When K₂PF₈ (C2/m) is calculated with r²SCAN shifted to the HSE06 gap, the nb(589 nm) is 1.32, the index of refraction at 22° to the a-axis for a wavelength of 589 nm is 1.32 and the refractive index n for 589 nm light polarised at 46° to the c axis is 1.48.
We ran DFT-r2SCAN on Ni5Zn2GeB2 (P4/mbm) and found that its Fermi-level density of states is 0.44 per eV per atom.